Computed values

formula; space group; case; experiment; method; remark; result
GePN3; C2/c; -; -; r²SCAN+rVV10; -; volume 9 Å³/atom
AgFe2O4; P-1; -; -; r2SCAN meta-GGA; -; volume 13 Å³/atom
Cu₂OF₂; Fddd, orthorhombic; -; -; r2SCAN meta-GGA; -; "spin polarisation of a current along its best direction 0.0 %; largest altermagnetic splitting 0.00 eV; mean altermagnetic splitting 0.000 eV; lead of the best altermagnetic order over the best other -7.6 meV per magnetic atom"
AgBr₉; C2, monoclinic; -; -; HSE06 hybrid DFT; -; calculated least direct gap 1.93 eV
In₂PtLa; Cmcm, orthorhombic; -; -; GGA-PBE; -; formation energy -0.8 eV/atom
SrPt2Si2; P4/nmm; no spin; -; r2SCAN meta-GGA; -; formation energy -1.0 eV/atom
EuTe2; I4/mcm; -; -; GGA-PBE; -; volume 33 Å³/atom
Ga₁₀Pb₃GeO₂₀; C2/m, monoclinic; -; -; r2SCAN meta-GGA; -; magnetic moment 0.0 μB/atom
ErTbCl₆; P3̄, trigonal; -; -; r2SCAN meta-GGA; -; formation energy -2.6 eV/atom
V₂SiB₂; P6₃/mmc, hexagonal; -; -; r2SCAN meta-GGA; -; "density 5.01 g/cm³; energy above competing phases 84 meV/atom; cohesive energy 5.95 eV/atom; states at Fermi level 0.43 per eV per atom"
LiNa₂As; P6₃/mmc, hexagonal; -; -; r²SCANh; -; magnetic moment 0.0 μB/atom
HgCaGe; P6₃mc, hexagonal; -; -; r2SCAN meta-GGA; -; magnetic moment 0.0 μB/atom
YH₃; Pm3̄m, cubic; -; YH3 (P-3c1): formation enthalpy -64 kcal/mol (298.15 K); r2SCAN meta-GGA; -; formation energy -0.3 eV/atom
(NH₄)₂B₄O₇·H₂O; Cc, monoclinic; -; -; an optimally tuned hybrid (PBE-based); -; "calculated excess of the least direct gap over the band gap, by the optimally tuned hybrid 0.00 eV; tuned share of exact exchange at short range 37.6 %; spread of the Wannier function that it's tuned on 0.85 Å²"
Sr2Th3Pa2O13; R-3m; -; -; DD-r²SCANH with spin-orbit coupling; -; excess of the least direct gap over the band gap by DD-r2SCANH 0.02 eV
CrNiNa₂F₇; Imma, orthorhombic; -; -; r²SCAN+U; -; "density 3.55 g/cm³; energy above competing phases 2 meV/atom"
AlK₄RbO₄; Pmmn, orthorhombic; -; -; the learned potential PET-MAD; -; height above the crystal of the lowest other structure found, as a learned potential alone relaxes both -33 meV per atom
NaSiB; P6₃/mmc, hexagonal; -; -; r²SCAN+rVV10; -; "density 2.17 g/cm³; energy above competing phases 68 meV/atom; cohesive energy 4.13 eV/atom; states at Fermi level 0.08 per eV per atom"
CdPd₂Mg; P4/mmm, tetragonal; -; -; r2SCAN meta-GGA; -; formation energy -0.6 eV/atom
PaTh₃O₈; P4/mmm, tetragonal; -; -; r2SCAN meta-GGA; the magnetic order is undecided; "largest atomic moment 0.76 μB; magnetisation 0.07 T; size of the spin polarisation at Fermi level 100 %; lead of parallel spins over the best other order 0.0 meV per magnetic atom"
LiMn2(PO4)2; P1; transition: Curie; -; r²SCAN+U fit to orders; -; Curie-Weiss temperature by the fit to orders 60 K
TaPbF₇; P2₁/m, monoclinic; -; -; r2SCAN meta-GGA; -; formation energy -3.2 eV/atom
AlAuLa; P6̄m2, hexagonal; -; -; r2SCAN meta-GGA; -; "density 8.33 g/cm³; cohesive energy 4.44 eV/atom; states at Fermi level 0.547 per eV per atom"
Cs3CoFeO5; Ama2; -; -; r²SCAN+U; -; formation energy -1.5 eV/atom
HfMoO4(TeO3); P1; -; -; r²SCAN+D4; -; volume 17 Å³/atom
Sc₂C₃N₆; C2/m, monoclinic; -; -; r2SCAN meta-GGA; -; "density 2.34 g/cm³; energy above competing phases 7 meV/atom; cohesive energy 6.27 eV/atom"
InTl₂Cs₃; C2/m, monoclinic; -; -; GGA-PBE; -; "density 5.01 g/cm³; energy above competing phases -1 meV/atom; cohesive energy 1.55 eV/atom"
InCdRhNa₂; R3m, rhombohedral; -; -; r²SCAN+rVV10; -; magnetic moment 0.0 μB/atom
Na3P; Fm-3m; -; Na3P (P63/mmc): density 1.74 g/cm³; r²SCAN+rVV10; -; "density 2.03 g/cm³; energy above competing phases 45 meV/atom; cohesive energy 2.16 eV/atom"
BeNiAlN2; R3m; -; -; GGA-PBE; -; formation energy -0.7 eV/atom
PtPuLi; P6₃/mmc, hexagonal; -; -; GGA-PBE; -; magnetic moment 0.0 μB/atom
Lu₂AgKSe₄; Imma, orthorhombic; -; -; r2SCAN meta-GGA; -; magnetic moment 0.0 μB/atom